Within r²SCAN, AuPd (space group I41/amd) is found to have a density of states within about 0.2 eV of the Fermi level of 0.567 states/eV per atom, a Drude plasma energy (mean over directions) of 4.678 eV, a Drude plasma energy (in the basal plane) of 4.673 eV, a Drude plasma energy (along c) of 4.689 eV, a resistivity times mean free path, ρλ (mean over directions) of 17.54 10⁻¹⁶ Ω m² and a resistivity times mean free path, ρλ (in the basal plane) of 17.73 10⁻¹⁶ Ω m².
La₂RhAu (space group Amm2, No. 38) was studied in GGA-PBEsol, where its density of states within about 0.2 eV of the Fermi level equals 0.638 states/eV per atom, its mean Fermi velocity equals 4.580 10⁵ m/s, its shear modulus (Hill average) equals 22.18 GPa, its Young's modulus (Hill average) equals 60.93 GPa, its Drude plasma energy (mean over directions) equals 4.136 eV and its resistivity times mean free path, ρλ (mean over directions) equals 15.40 10⁻¹⁶ Ω m².
ordered Hf₀.₅Zr₀.₅Ag (space group P4mm, No. 99) was studied in rev-vdW-DF2, where its density of states within about 0.2 eV of the Fermi level equals 0.547 states/eV per atom and its mean Fermi velocity equals 4.758 10⁵ m/s.
omega-elemental iron was studied in DFT-LDA, where its density of states within about 0.2 eV of the Fermi level equals 1.379 states/eV per atom, its mean Fermi velocity equals 2.254 10⁵ m/s, its spin polarisation near the Fermi level equals -42.28 % and its largest spin moment on one atom equals 2.503 μB. In the lab, Fe (fcc, Fm-3m) shows an ordered moment of 0.7 μB (for Fe, metastable fcc phase).
Ga₃Al₂N₂As₃ (space group R3m, No. 160) (lattice fixed to that of Ga₃Al₂N₂P₃) was studied in HSE12s, where its density of states within about 0.2 eV of the Fermi level equals 0.053 states/eV per atom.
Within LDA (VWN), LuAg₂In (space group Fm-3m, No. 225) is found to have a density of states within about 0.2 eV of the Fermi level of 0.360 states/eV per atom and a mean Fermi velocity of 7.729 10⁵ m/s.
Within r2SCAN+rVV10, TiCo₂Pt (space group P4/mmm, No. 123) (ε_biax = -2.25% in the (001) plane) (remark: doubtful) is found to have a density of states within about 0.2 eV of the Fermi level of 0.473 states/eV per atom, a mean Fermi velocity of 3.248 10⁵ m/s, a spin polarisation near the Fermi level of -89.18 %, a largest spin moment on one atom of 1.407 μB, an energy relative to the unstrained cell of 15.66 meV/atom and a mean in-plane stress, positive in tension of -8.971 GPa.
Within r²SCAN, PdZnSb₂ (space group P-3m1, No. 164) is found to have a density of states within about 0.2 eV of the Fermi level of 0.372 states/eV per atom, a mean Fermi velocity of 6.883 10⁵ m/s, a Drude plasma energy (mean over directions) of 5.646 eV, a Drude plasma energy (in the basal plane) of 5.911 eV, a Drude plasma energy (along c) of 5.074 eV and a resistivity times mean free path, ρλ (mean over directions) of 14.09 10⁻¹⁶ Ω m².
FeNi₂ZnN (space group P4/mmm, No. 123) was studied in LAK, where its density of states within about 0.2 eV of the Fermi level equals 0.446 states/eV per atom, its spin polarisation near the Fermi level equals -32.39 % and its largest spin moment on one atom equals 2.759 μB.
Within r²SCAN, Cu2ZnGeSe2Te2 (space group Fmm2) is found to have a density of states within about 0.2 eV of the Fermi level of 0.075 states/eV per atom.
orthorhombic copper germanium selenide was studied in AM05, where its density of states within about 0.2 eV of the Fermi level equals 0.148 states/eV per atom.
SnGeP2 (space group I-42d) was studied in WC, where its density of states within about 0.2 eV of the Fermi level equals 0.257 states/eV per atom.
Within HSE, Nb₄W₂Mo₃ (space group P-3m1, No. 164) is found to have a density of states within about 0.2 eV of the Fermi level of 0.456 states/eV per atom.
Within PBEsol+SOC, ZrCo₂As₂ (space group I4/mmm, No. 139) (lattice fixed to that of ZrCo₂P₂) is found to have a density of states within about 0.2 eV of the Fermi level of 0.509 states/eV per atom, a largest spin moment on one atom of 0.481 μB and a largest orbital moment on one atom, in size of 0.024 μB.
LiAg₂Si (space group Fm-3m, No. 225) was studied in AM05, where its density of states within about 0.2 eV of the Fermi level equals 0.236 states/eV per atom and its mean Fermi velocity equals 11.18 10⁵ m/s.
InPd₂Cu (space group Fm-3m, No. 225) was studied in TPSS, where its density of states within about 0.2 eV of the Fermi level equals 0.409 states/eV per atom and its mean Fermi velocity equals 7.997 10⁵ m/s.